DFT results

Within r2SCAN+rVV10, magnesium thioindate (Pnma) is found to have a ΔH_f of -1.03 eV atom⁻¹.
Within DD-r2SCANH with spin-orbit coupling, BaSi(BO3)2 (R-3c) is found to have a difference between the lowest direct and fundamental band gaps (E_dir − E_g) in DD-r2SCANH of 0.05 eV.
Within r2SCAN meta-GGA, Cu2MgGeSe4 (I-42m) is found to have a calculated density of 4.96 g/cm^3, an energy relative to the most stable decomposition products of 18 meV per atom and an E_coh per atom of 3.52 eV atom⁻¹.
PbTcO3 (C222_1) was studied in r2SCAN meta-GGA, where its total magnetic moment per atom equals 0.00 μ_B/atom.
GeIrSe (P2_1/c) was studied in r2SCAN meta-GGA, where its calculated density equals 10.50 g/cm^3, its energy relative to the most stable decomposition products equals -41 meV per atom and its E_coh per atom equals 5.01 eV atom⁻¹.
YCd2AsSe2 (R3m) was studied in r2SCAN+rVV10, where its total magnetic moment per atom equals 0.00 μ_B/atom.
Within r2SCAN meta-GGA, LiMnPd14S16 (Cm) (remark: the magnetic order is undecided) is found to have a largest atom-resolved magnetic moment of 3.75 μ_B, a saturation magnetic polarisation J_s of 0.09 T and an energy of the lowest non-ferromagnetic order relative to the ferromagnetic state of 3 meV per magnetic atom.
Ba4Sc3NpO12 (Im-3m) was studied in r2SCAN meta-GGA, where its ΔH_f equals -3.35 eV atom⁻¹.